Simulation summary

r2SCAN+rVV10 gives CdNpCl6 (C2/m) a layer thickness d (between outermost atomic centres) of 3.61 Å.